DFT results

Cu3 Ga6 Y2 in P-62m / r2SCAN meta-GGA / interband ε2 (3 eV): 20 / interband ε2 (5 eV): 7.0
C5 Ru6 Th2 in P4/mbm / r2SCAN meta-GGA / interband ε2 (3 eV): 17 / interband ε2 (5 eV): 10
O6 Rb1 Te2 in Fd-3m / r2SCAN meta-GGA / interband ε2 (0.5 eV): 13 / interband ε2 (0.75 eV): 13 / interband ε2 (1 eV): 18 / interband ε2 (1.25 eV): 8.2 / interband ε2 (1.5 eV): 3.0 / interband ε2 (2 eV): 0.64
NbRh2Au in P4/mmm / r2SCAN meta-GGA / interband ε2 (3 eV): 32 / interband ε2 (5 eV): 6.7
La2 Pt3 Si5 in Ibam / r2SCAN meta-GGA / interband ε2 (0.5 eV): 62 / interband ε2 (0.75 eV): 38 / interband ε2 (1 eV): 33 / interband ε2 (1.25 eV): 25 / interband ε2 (1.5 eV): 20 / interband ε2 (2 eV): 17
La2TaNbN5 in Cmc21 / r2SCAN meta-GGA / interband ε2 (0.5 eV): 23 / interband ε2 (0.75 eV): 19 / interband ε2 (1 eV): 5.5 / interband ε2 (1.25 eV): 3.6 / interband ε2 (1.5 eV): 4.2 / interband ε2 (2 eV): 1.8
Ca2 Hg1 in Pnma / r2SCAN meta-GGA / interband ε2 (0.5 eV): 58 / interband ε2 (0.75 eV): 38 / interband ε2 (1 eV): 26 / interband ε2 (1.25 eV): 26 / interband ε2 (1.5 eV): 19 / interband ε2 (2 eV): 11
L12 Pd3Sn in Pm-3m / r2SCAN meta-GGA / interband ε2 (3 eV): 12 / interband ε2 (5 eV): 5.7